r²SCAN run on beta-Nb₂C, La_Nb center, 1 out of 18 finished: energy of substitution = 3.6 eV
PET-OMAD-S (machine-learned potential) run on CuYMg (C2/m, No. 12), Cd_Mg center, 1 out of 12 finished: energy of substitution = -0.4 eV
HSE06 run on A15 PdV₃, Li_V center, 1 out of 24 (remark: doubtful: it includes the strain energy of another functional's geometry) finished: energy of substitution = 0.8 eV
r²SCAN run on CsLi2BiBr6 (R-3), Na substituting for Li, 1 in 6 finished: energy of substitution = -0.1 eV
GGA-PBEsol run on ZnBa₂As₂ (C2/c, No. 15), Au_Zn center, 1 out of 6 finished: energy of substitution = 0.8 eV
r²SCAN run on A15 SnV₃ (Pm-3n, No. 223), As_Sn center, 1 out of 8 finished: energy of substitution = -1.6 eV
PET-OMat-S (machine-learned potential) run on Rh2Pt7 (P-31m), Ni substituting for Pt (next to 6 Pt and 6 Rh), 1 in 21 finished: energy of substitution = 0.0 eV
MACE-MPA-0 (machine-learned potential) run on GaZr₃N₂ (P6₃/mmc, No. 194), Zn_Ga center, 1 out of 6 finished: energy of substitution = 0.7 eV
r²SCAN+D3(BJ)+SOC run on SnSSe (F-43m), Cl substituting for S, 1 in 16 (remark: doubtful: it includes the strain energy of another functional's geometry) finished: energy of substitution = -0.7 eV
rVV10 run on PtBr₂I₂ (C2/m, No. 12), Se_Br center, 1 out of 10 finished: energy of substitution = 1.6 eV
r²SCAN+rVV10 run on AlAgSe₂O₈ (C2/m, No. 12), In_Al center, 1 out of 4 (remark: doubtful: it includes the strain energy of another functional's geometry) finished: energy of substitution = 3.8 eV
optB88-vdW run on HgCd₆Se₇ (R3m, No. 160), Mg_Cd center (site 4 of 6), 1 out of 18 (remark: doubtful: it includes the strain energy of another functional's geometry) finished: energy of substitution = -1.6 eV
GGA-PBEsol run on 2H-GaAs, Cl_As center, 1 out of 24 (remark: doubtful) finished: energy of substitution = 1.3 eV
GGA-PBEsol run on NbZrCN (P3m1, No. 156), Pb_Zr center (site 3 of 3), 1 out of 12 finished: energy of substitution = 6.7 eV
PET-MAD-S 1.6 (machine-learned potential) run on Bi₂ZnBa₂ (Cmc2₁, No. 36), Te_Bi center (8-fold site), 1 out of 12 finished: energy of substitution = -1.6 eV
HSE06 run on Ga3AlP4 (C2221), In substituting for Al, 1 in 8 finished: energy of substitution = 1.0 eV